{"compound": "amorphous SiO2 surface with an OH density of 4.1 nm⁻²", "system": "reaction O-H* + InMe3 → O-InMe2* + CH4 (InMe3 = trimethylindium) at a full inhibitor layer of (dimethylamino)trimethylsilane (bound by SiMe3(NMe2) + H* → SiC3H9* + C2H7N; 2.8 per nm²), in-plane cell area 1.45 nm²", "method": "r2SCAN+rVV10", "remark": "one patch of a glass that a learned potential made; the slab has a lower form", "Bader charge of the reacting O atom at the transition state [e]": -1.52, "Bader charge of the reacting H atom at the transition state [e]": 0.45, "Bader charge of the reacting In atom at the transition state [e]": 1.39, "Bader charge of the reacting C atom at the transition state [e]": -0.45}